Calculated properties

La3NTeSe (space group P21/m, monoclinic) was studied in r²SCAN, where its mean atomic volume equals 31 Å³ per atom.

Within r²SCAN, ordered Sc2Te0.75S0.25 (space group I4mm, tetragonal) is found to have a mean atomic volume of 25 Å³ per atom.

HgZn2SSe2 (space group P1, triclinic) was studied in HSE, where its mean atomic volume equals 24 Å³ per atom.

Within PET-OMat-S (machine-learned potential), Rb2ZrSb2 (space group Ibam, orthorhombic) is found to have a mean atomic volume of 45 Å³ per atom.

Within r²SCAN, Sc5MnCu4 (space group P4/mmm) is found to have a mean atomic volume of 17 Å³ per atom.

Within GGA-PBEsol, Rh6CuAl5 (space group Cmmm, orthorhombic) is found to have a mean atomic volume of 13 Å³ per atom.

Zr4PdAu (space group P4/mmm, tetragonal) was studied in PET-MAD-S 1.6 (machine-learned potential), where its mean atomic volume equals 21 Å³ per atom.

Ti3Cu3S8 (space group R-3m, rhombohedral) was studied in r²SCAN, where its mean atomic volume equals 18 Å³ per atom.

Within GGA-PBEsol, HfAsP (space group P4/nmm, tetragonal) is found to have a mean atomic volume of 17 Å³ per atom.

TaWS3Se (space group Cm, monoclinic) was studied in r2SCAN+D3(BJ), where its mean atomic volume equals 19 Å³ per atom.

BiSeCl (space group P21/m, monoclinic) was studied in r2SCAN+D3(BJ), where its mean atomic volume equals 30 Å³ per atom.

CoPt5Cu4 (space group P4/mmm, tetragonal) was studied in MACE-MPA-0 (machine-learned potential), where its mean atomic volume equals 14 Å³ per atom.

Within r²SCAN, Y2CoNiSn (space group Pm, monoclinic) is found to have a mean atomic volume of 20 Å³ per atom.

La2Mn4RhB4 (space group Fmmm, orthorhombic) was studied in r²SCAN, where its mean atomic volume equals 13 Å³ per atom.

ordered CdSi0.5Ge0.5O3 (space group R3, rhombohedral) was studied in GGA-PBEsol, where its mean atomic volume equals 11 Å³ per atom.

Within PET-MAD-S 1.6 (machine-learned potential), Y3Al (space group Pm-3m, cubic) is found to have a mean atomic volume of 27 Å³ per atom.